Computed values

Formula, Symmetry, System, Theory, DOS near E_F (about ±0.4 eV) [states/eV per atom]
Sr2MgAu4Ge3, #21, -, r2SCAN+D3(BJ), 0.379
Sc3Sb2S, #164, "neutral Sb-on-Sc antisite defect (next to 6 Sb), calculated in a cell of 24 atoms", PBEsol, 0.353
Zr5Te4, #87, "substitutional In on the Zr site (12-fold site), 1 out of 15", r2SCAN, 0.543
Ti3O4, I4/mmm, -, r2SCAN+D3(BJ)-ATM, 0.354